According to the RPA on a reaction (on r2SCAN's orbitals), alpha-silver(II) fluoride (Pbca, orthorhombic) (reaction: release_F2) has a RPA F2 release energy of 2.47 eV per molecule.